Calculated properties

With r2SCAN, we obtain for Sc2ZnN (Cmcm) a mean atoms-in-molecules (AIM) basin volume for Sc of 11.0 Å3, a mean atoms-in-molecules (AIM) basin volume for Zn of 23.8 Å3 and a mean atoms-in-molecules (AIM) basin volume for N of 14.4 Å3.
Calculations on MoRuP2 (P63/mmc) with r2SCAN yield a mean atoms-in-molecules (AIM) basin volume for Mo of 13.7 Å3, a mean atoms-in-molecules (AIM) basin volume for Ru of 14.0 Å3 and a mean atoms-in-molecules (AIM) basin volume for P of 14.7 Å3.
Calculations on FeRh3Ir12 (P4/mmm) with r2SCAN yield a mean atoms-in-molecules (AIM) basin volume for Fe of 9.1 Å3, a mean atoms-in-molecules (AIM) basin volume for Rh of 12.6 Å3 and a mean atoms-in-molecules (AIM) basin volume for Ir of 14.8 Å3.
Calculations on K2Mg2O3 (P21/c) with r2SCAN yield a mean atoms-in-molecules (AIM) basin volume for K of 18.4 Å3, a mean atoms-in-molecules (AIM) basin volume for Mg of 5.3 Å3 and a mean atoms-in-molecules (AIM) basin volume for O of 19.2 Å3.